First-principles data

Calculations on the CGe2Sn3(11-20) surface [No. 156] (4.1 Å film) with PBE yield a conduction band minimum below the vacuum level of 4.06 eV. Calculations on Co3GdNi2 [No. 65] with rSCAN (remark: not the ground state; doubtful: it includes the strain energy of another functional's geometry) yield an alloy formation enthalpy from the P6/mmm parent compounds GdNi5 and GdCo5 of 21.27 meV per atom.